{"formula": "germanium (space group Fd-3m) substitutionally doped with vanadium to 6.8×10²⁰ atoms/cm³ (1.56 atomic percent)", "case": "periodic arrangement of neutral dopant atoms, undoped bulk r2SCAN cell dimensions, without spin-orbit coupling, E_CBM evaluated at L", "xc": "r²SCAN", "remark": "the same calculation in HSE06 missed its lab check", "optical band gap widening [eV]": 0.668, "m*_opt (holes) [mₑ]": 0.366, "ω_p (unscreened) [eV]": 1.60}
{"formula": "alpha-quartz germanium oxide", "case": "N_{O}–Y_{Ge} complex, charge 0, spin 1, about C1 symmetry, nucleus: N with 1 Ge at 1.87 Å and 1 Y at 2.56 Å, part of the defect and with the most spin", "xc": "HSE", "nitrogen-14 hyperfine interaction tensor eigenvalue closest to zero [MHz]": -27.5, "principal component of A(¹⁴N) with the second-largest magnitude [MHz]": 38.7, "¹⁴N HFC tensor principal value of greatest magnitude [MHz]": 39.3, "core contribution to A_iso(¹⁴N) [MHz]": -45.0}
{"formula": "4H-SiC", "sg": "P63mc", "case": "Ga on Si's site next to a vacancy of Si, on the hexagonal site of Si and the hexagonal site of Si, net spin 1 μB at charge 0 and 2 μB at charge -1, in a metastable form at charge -1", "xc": "DD-r2SCAN", "remark": "the same atoms are lower as another defect; may be a broken-symmetry spin state; the spin is unsure; the pair isn't bound at some charges; such values missed their lab check", "emission FWHM at 0 K for electron capture in charge state 0 [eV]": 0.36, "full width at half maximum of the emission band at 0 K for hole capture at charge -1 [eV]": 0.31}
{"formula": "La2Si2O7 (amorphous)", "case": "reaction Si-O + NH3 → Si-NH2 + H-O of one molecule with one Si-O bond, single typical site, bond length 1.71 Å, target Si coordination: 4 O, leaving O coordination: 2 Si and 1 La, angles to the bond at O: 88°, 127°", "xc": "r2SCAN+rVV10", "remark": "a learned potential made the glass; other bonds change too; the highest of 2 saddles; rough, as the saddle's unstable mode wasn't resolved; includes a lasting rearrangement of the glass; a higher saddle may lie on the way", "zero-point energy correction to the transition-state energy relative to the free gas and the empty glass [eV]": 0.10}
{"formula": "the reaction CHC* → C2* + H* on Al-terminated Ni2Al3(10-11)", "xc": "rev-vdW-DF2", "d_TS(C-H), breaking bond [Å]": 1.71, "magnitude of the TS imaginary frequency with the slab atoms held fixed [cm-1]": 767, "q_Bader(ads) at the TS [e]": -2.53, "ΔE_ZPE‡ for the forward reaction [eV]": -0.12}
{"formula": "amorphous indium-gallium oxide (2:1 In:Ga)", "case": "In atom (bonded to 6 O; 2.47 Å from the defect) at an O vacancy (charge 0; the missing O was bonded to 4 In; nearest metals In at 1.8 Å, In at 1.9 Å, In at 2.4 Å, In at 2.5 Å and Ga at 3.5 Å)", "xc": "r²SCAN", "remark": "such values missed their lab check, which had only other elements; a learned potential made the glass", "¹¹⁵In quadrupolar coupling constant C_Q [MHz]": 258, "electric field gradient asymmetry parameter": 0.32}
{"formula": "polar Pca2₁ Hf0.5Zr0.5O2 containing Tb on 6.25% of cation sites together with compensating O-site vacancies on 1.56% of O sites", "case": "fully relaxed, one Hf15Zr15Tb2O63 SQS, uniform switching through the tetragonal P4_2/nmc structure", "xc": "r2SCAN+rVV10", "remark": "this method missed its lab check; real films switch at far lower fields", "E_c,int from the path's maximum slope, forward direction [MV/cm]": 10.8, "intrinsic coercive field from max. dE/dP along the path, backward switching [MV/cm]": 8.1}
{"formula": "gaseous MoF5(hmds)⁺", "case": "doublet, cation of: (bis(trimethylsilyl)amido)pentafluoromolybdenum", "xc": "ωB97X-D3(BJ)", "remark": "the ion is at best metastable", "Mo Hirshfeld charge [e]": 1.17, "charge on each fluorine atom by Hirshfeld partitioning [e]": -0.14, "HPA charge on N(SiMe₃)₂ [e]": 0.52, "Mo Hirshfeld spin population": 0.03, "unpaired spin population on each fluorine from Hirshfeld analysis": -0.01, "Hirshfeld spin population on the bis(trimethylsilyl)amido ligand": 0.91}
{"formula": "Mo", "sg": "Im-3m", "case": "Al-Cl pair (Al on Mo's site and Cl on Mo's site), 108-site supercell, 3.23 Å apart, on lattice sites 3.15 Å apart, sharing 2 host neighbours", "xc": "RPBE on rescaled r2SCAN geometries", "remark": "the same calculation in r2SCAN missed its lab check on indium's pairs in Cu and Ag; may not be converged with the k-mesh", "pair binding energy (positive when binding is favorable) [eV]": -0.089}
{"formula": "hexagonal GaN (P63mc) in which Cl substitutes for 1.39% of the N (dopant concentration 6.1×10²⁰ cm⁻³)", "case": "periodic dopants in charge state q = 0, undoped lattice parameters from r2SCAN, w/o SOC", "xc": "LAK on r2SCAN geometries", "remark": "not checked against measurements", "Fermi level relative to the conduction band minimum in the rigid-band model of the undoped host with the same number of electrons [eV]": 1.299, "density of states at E_F with the host bands unperturbed and E_F shifted to give the same electron concentration [per eV per cm³]": 2e+21}
{"formula": "bond-breaking step IrCl3* → IrCl2* + Cl* on silicon-precovered iridium (111), 7.8 Si nm⁻²", "case": "in-plane cell area 1.03 nm²", "xc": "rev-vdW-DF2", "remark": "this method missed its lab check on clean surfaces' barriers; the surface itself rearranges", "transition-state energy referenced to the vapor-phase reactant [eV]": -4.85}
{"formula": "the reaction SiI3N(CH3)2* → SiI2N(CH3)2* + I* on Si-terminated Mo5Si3(110)", "xc": "RPBE//rev-vdW-DF2", "remark": "no saddle was found on the path", "peak energy of the proposed reaction pathway with respect to the gaseous reactant [eV]": 0.33}
{"formula": "RhO/Rh(100)", "xc": "r2SCAN+rVV10//rev-vdW-DF2", "remark": "the same calculation in rev-vdW-DF2 missed its lab check", "E_form (ref. Rh(s), H2O(g), H2(g)) [eV]": 1.14}
{"formula": "amorphous In-Ga-Zn oxide (In:Ga:Zn = 5:1:6)", "case": "In atom (with a share of the trapped electrons; neighbours O at 2.14, 2.15 and 2.20 Å; nearest metal Ga at 2.77 Å; 1.7 Å from the defect) at an O vacancy holding one H (charge -1; as H on metal; the missing O was bonded to 2 In and 1 Ga; nearest metals Ga at 1.6 Å, In at 1.7 Å, In at 2.4 Å, Zn at 3.3 Å and Zn at 3.7 Å)", "xc": "r²SCAN", "remark": "a learned potential made the glass; it may ionize in a larger cell; metals trap two of the electrons, and in HSE06 such forms are almost never as stable as charge +1", "Δn_s in the atomic sphere relative to the same atom without the defect": 0.17}
{"formula": "Nb impurity at the hcp-Ru Σ13(31-40)[0001] STGB", "case": "Ru substitutional site, 0.7 Å off the boundary plane, 1 solute/0.83 nm²", "xc": "r²SCAN", "remark": "this method missed its lab check", "E_seg vs. substitutional solute in bulk Ru (E_seg < 0: segregation favored) [eV]": -0.46}
{"formula": "Ge(100)-2×1 surface saturated with H–Ge–Ge–OH dimers, all oriented the same way within a row", "case": "surface O atom (bonded to Ge, and to Al of the adsorbate; 0.1 Å above the adsorbate-free surface's top heavy atom) beside the adsorbed product of the step O-H* + AlCl3 → O-AlCl2* + HCl, adsorbed at a surface density of 0.78 × 10¹⁴ per cm²", "xc": "r2SCAN on r2SCAN+rVV10 geometries", "remark": "the product may have lower forms", "ground-state partial charge on O from Bader analysis [e]": -1.41, "QTAIM charge of O in the presence of the core hole, including the hole's charge [e]": -0.83}
{"formula": "Zn replacing Hf near the interface of an amorphous HfO2 layer on amorphous In3GaZn2O8", "case": "z = 0.9 Å into a-HfO2 (z = 0 at interface 2), bonding neighbors: 8 O", "xc": "HISS", "remark": "one site in one model; a metastable level in HSE06; includes a wider rearrangement of the stack; involves a charge at which the stack's own anions bond to each other; not converged with the cell's size; the same calculation in HSE06 missed its lab check", "trap energy E_T − E_V for the +2/+1 transition, with respect to the a-In3GaZn2O8 valence band [eV]": 1.50}
{"formula": "amorphous oxide with a metal composition of In:Ga:Zn = 2:1:3", "case": "O atom (bonded to 2 In, 1 Ga and 1 Zn; 3.24 Å from the defect) at interstitial H (charge -1; as a hydroxyl; nearest metals Zn at 2.4 Å, Ga at 2.5 Å, Ga at 2.5 Å, Ga at 2.6 Å and Zn at 3.3 Å)", "xc": "LAK on r2SCAN geometries", "remark": "such values missed their lab check; a learned potential made the glass; metals trap two of the electrons, and in HSE06 such forms are almost never as stable as charge +1; includes a lasting rearrangement of the glass", "C_Q(¹⁷O) [MHz]": -4.10}
{"formula": "the gas-phase protolysis SiH3N(CH3)2 + CH3CH2OH → SiH3OCH2CH3 + HN(CH3)2", "xc": "transition-state theory with Eckart tunneling on CCSD(T)//ωB97X-D3(BJ)", "remark": "the same calculation in ωB97M-V missed its lab check on rates", "common logarithm of the high-pressure limiting rate coefficient in cm³ molecule⁻¹ s⁻¹ at 100 °C": -23.1, "common logarithm of the high-pressure limiting rate coefficient in cm³ molecule⁻¹ s⁻¹ at 200 °C": -21.5, "common logarithm of the high-pressure limiting rate coefficient in cm³ molecule⁻¹ s⁻¹ at 300 °C": -20.5, "common logarithm of the high-pressure limiting rate coefficient in cm³ molecule⁻¹ s⁻¹ at 400 °C": -19.7}
{"formula": "uncovered (111) face of CoSi2 with a terminal silicon–cobalt–silicon trilayer", "case": "O atom (bonded to Mo, and to Si of the surface) of intact adsorbed MoOCl4, adsorbed at a surface density of 0.91 × 10¹⁴ per cm²", "xc": "PBEsol ΔSCF on r2SCAN+rVV10 geometries", "remark": "not checked against measurements; partly dissociated, with a bond stretched by over 18%; at best metastable, as a reacted form is lower", "BE(O 1s) + Φ(adsorbate-free surface) − BE(O 1s, O bonded to Mo in MoOCl4 gas) [eV]": -3.72}
{"formula": "H-containing amorphous SiOCN (11 at.% H, simulated as Si40O40N18C10H14)", "case": "reaction Si-C + HCl → Si-Cl + H-C of one molecule with one Si-C bond, attack on Si bonded to 3 O and 1 C, cleaving one 1.98 Å bond to C that carries 2 H and 2 Si, at 101°, 102° and 140° to that bond, site chosen for low TS energy", "xc": "r2SCAN+rVV10", "remark": "this method missed its lab check on reaction energies; the glass is a bond-switching model; includes a lasting rearrangement of the glass", "energy of reaction from the separated gas molecule and glass, negative when energetically favored [eV]": -2.76}
{"formula": "BCl3 on unpassivated InAs(110)", "case": "molecularly adsorbed at 0.64 per nm²", "xc": "r2SCAN+rVV10", "substrate deformation energy E_def,sub [eV]": 0.39, "deformation energy of the adsorbate [eV]": 1.68, "interaction energy of adsorbate and substrate frozen in their adsorbed geometries [eV]": -3.17, "E_ads,nl (nonlocal dispersion part of the adsorption energy) [eV]": -0.34, "ΔZPE of adsorption [eV]": 0.00, "ω_max of the adsorbate (harmonic) [cm-1]": 730}
{"formula": "one B atom on free-standing pristine monolayer 1H-WS2", "xc": "transition-state theory on HSE06-D3(BJ) on r2SCAN+rVV10 geometries", "remark": "not checked against measurements; bonds of the sheet break open; only between two bound sites, not for getting free; rough, by a factor of ten or more; no tunnelling", "log₁₀ of the rate in s⁻¹ of crossing the membrane's permeation barrier from the landing site (T = 25 °C)": 7.6, "log₁₀ of the rate in s⁻¹ of crossing the membrane's permeation barrier from the landing site (T = 400 °C)": 10.6}
{"formula": "lone Mo adatom at a square-microfaceted A step on Mg(0001)", "xc": "transition-state theory on RPBE with r2SCAN+rVV10's prefactor", "remark": "the same calculation in r2SCAN+rVV10 missed its lab check on barriers; the adatom is metastable, as it's lower once it enters or rearranges the surface; the prefactor is assumed, and may be tenfold off; only a scale, as the barrier is under 3 kT", "interlayer mass-transport rate per path, exchange mechanism, downward, at 25 °C [s⁻¹]": 9.1e+11, "interlayer mass-transport rate per path, exchange mechanism, downward, at 100 °C [s⁻¹]": 1.1e+12, "interlayer mass-transport rate per path, exchange mechanism, downward, at 250 °C [s⁻¹]": 1.4e+12, "interlayer mass-transport rate per path, exchange mechanism, downward, at 400 °C [s⁻¹]": 1.6e+12}
{"formula": "V_As near the In0.5Al0.5As/In0.5Ga0.5As(001) interface, with the In0.5Al0.5As pseudomorphic", "case": "2.2 angstroms inside the In0.5Al0.5As from interface 1, at a site with 2 Al and 2 In bonds", "xc": "HSE", "remark": "one site in one model; one charge is only metastable; this method missed its lab check; includes rebonding", "configuration coordinate displacement ΔQ for the +1/-1 transition [amu^½ Å]": 14.6}
{"formula": "thallium-doped 4H-SiC (P6_3mc) containing 1.3×10²¹ cm⁻³ of substitutional Tl_Si (2.78% of that sublattice)", "case": "neutral dopants in periodic images, 4 C neighbours (hexagonal site), cell of undoped host at r2SCAN, 3m", "xc": "r²SCAN", "remark": "not checked against measurements; another form is close in energy, and other methods may prefer it", "mean normal strain (ε_xx + ε_yy + ε_zz)/3 on freeing the cell [%]": 0.551, "c-axis lattice strain upon cell relaxation [%]": 0.689, "eigenstrain perpendicular to the c axis [%]": 0.482, "dopant lattice expansion coefficient β = (Δa/a)/N [Å^3]": 4.10, "calculated strain-only band gap change ΔE_g on doping [eV]": -0.009}
{"formula": "amorphous indium-zinc oxide (1:3 In:Zn)", "case": "O atom (neighbours Zn at 1.91 Å (which has 4 O), Zn at 1.96 Å (4 O), In at 2.07 Å (4 O); 4.51 Å from the defect) at an O vacancy holding one H (charge 0; as H on metal; the missing O was bonded to 2 In and 2 Zn; nearest metals In at 2.0 Å, Zn at 2.1 Å, Zn at 2.3 Å, In at 2.6 Å and Zn at 2.7 Å)", "xc": "r²SCAN", "remark": "not checked against measurements; a learned potential made the glass; it may ionize in a larger cell; this form is never the stable one in HSE06", "isotropic hyperfine interaction constant of the ¹⁷O nucleus [MHz]": -50.3, "smallest-magnitude principal component of the oxygen-17 hyperfine interaction [MHz]": -39.1, "¹⁷O hyperfine principal value (intermediate in magnitude) [MHz]": -39.4, "principal ¹⁷O HFCC (largest in magnitude) [MHz]": -72.5}
{"formula": "aqueous [Ba(C4H5O6)(H2O)8]⁺", "case": "tricapped trigonal prismatic, singlet, ligand bound by 1 carboxyl O, protonated at alcohol O ×2 and carboxyl O; ligand, in any protonation state: L-tartrate", "xc": "B3LYP-D4/C-PCM with no outer waters", "largest harmonic wavenumber [cm-1]": 3850}
{"formula": "wurtzite gallium mononitride", "case": "Cd_{Ga}–Cd_{Ga} complex, overall spin moment 2 μB when the defect charge is 0, 1 μB when it is -1", "xc": "HISS", "remark": "this method missed its lab check", "(0/−) charge transition level above the VBM [eV]": 0.60, "(0/−) charge transition level below the CBM [eV]": 3.46}
{"formula": "Si0.5Ge0.5(100) with Si–OH and Ge–H on every dimer, alternating sides along the dimer row", "case": "Hf atom (bonded to 4 N, and to O of the surface) of intact adsorbed Hf(NMe2)4, adsorbed at a surface density of 0.82 × 10¹⁴ per cm²", "xc": "r2SCAN+rVV10", "remark": "one random arrangement of the alloy; at best metastable, as a reacted form is lower", "length of the shortest hafnium–nitrogen bond [Å]": 2.02, "Hf-N bond length (max) [Å]": 2.30, "d(Hf–O_surf) [Å]": 2.19, "height above the topmost non-hydrogen atom of the adsorbate-free surface [Å]": 2.1}
{"formula": "Zr substitution at Mo paired with a neighbouring H adatom, free-standing 2D 2H-MoSe2", "xc": "r2SCAN+rVV10", "remark": "the same atoms are lower as another defect; a lower bound, as the guest's own compounds aren't counted; not checked against measurements", "ΔE_f(D⁰) for Mo-rich growth, with hcp Zr and H2 gas as the Zr and H reservoirs [eV]": -0.37, "ΔE_f(D⁰) for Se-rich growth, with hcp Zr and H2 gas as the Zr and H reservoirs [eV]": -2.41}
{"formula": "intermediate in the aqueous cleavage of the Si-H bond of SiH(SiH3)2-H (a cluster model of silicon) by HF", "case": "2 further explicit waters, etchant at 1 mol/L, associative path; at this point: adduct", "xc": "ωB97M-V/SMD//B3LYP-D4", "Wiberg bond order between the central Si and the leaving H": 0.85, "partial charge on the central Si from IAO population analysis [e]": 0.60, "IAO-derived partial atomic charge on the H being displaced [e]": -0.20, "Wiberg bond order (WBO) of the new silicon–fluorine bond": 0.35}